Simulation summary

LiAs [P2_1/c, #14]; r2SCAN; electron band mass: 0.57 m_e
Li2AgLaBr6 [R3, #146]; r2SCAN+rVV10; m*_DOS (electrons): 49 m_e; effective density of states for electrons at T = 300 K: 8.7e+21 per cm³; energy separation to the next conduction band: 0.01 eV; effective mass of holes: 2.8 m_e; mdh*: 4.4 m_e; Nv at 300 K: 2.3e+20 per cm³